crystal & space group & case & functional & remark & result \\
\hline
cubic PbSiTm3 & Pm-3m & - & MVS & - & density of states N(E) averaged over approximately EF ± 0.2 eV 2.964 states/eV per atom; degree of spin polarisation around EF -91.53 %; largest local spin magnetic moment μ_spin 2.334 μB \\
triclinic C10H12Br2CuN4O2 & P-1 & - & r2SCAN+D3(BJ) & without LO-TO splitting & top zone-centre optical mode 3223 cm⁻¹ \\
Ti2Fe2Ir2SnAl & P-4m2 & -3% uniaxial strain along [110], other dimensions held & HSE06 hybrid DFT & - & computed band gap 0.0 eV \\
C7H7BrO4 & P-1 & - & HSE06+D3 & - & computed Eg (direct) 3.866 eV \\